DFT results

With r2SCAN, we obtain for KZnF3 (Pm-3m) (on the lattice of KCdF3) (remark: doubtful) a harmonic mean of the directional hole effective masses of 1.536 m_e.
Calculations on CdGa2PbO6 (cadmium gallium lead oxide) (R-3, No. 148) (at 3 GPa) with PBEsol yield a volume per atom of 12.9 Å^3/atom.
With PBE, we obtain for CsBr (cesium bromide) (Pm-3m, No. 221) (on the lattice of CsI) a CBM effective mass of 0.36 m_e.
Calculations on Ga4N3F3 (C2, No. 5) with HSE06@PBE yield a calculated minimum direct band gap of 2.356 eV.